First-principles data

[r2SCAN+rVV10] clean Ru(0001) surface, tetrakis(ethylmethylamido)hafnium adsorbed on a full inhibitor layer of (dimethylamino)trimethylsilane (bound by SiMe3(NMe2) → SiC5H14N* + ½ H2; 1.9 per nm²), less one molecule per cell,, 1.57 nm² surface unit cell (remark: the inhibitors move aside, over an unknown barrier): shortest distance from the molecule's Hf to the surface's Ru = 2.83 Å, height of the precursor's Hf above the undisturbed layer's top heavy atom = -2.1 Å, net Bader charge of the adsorbed molecule = 0.00 e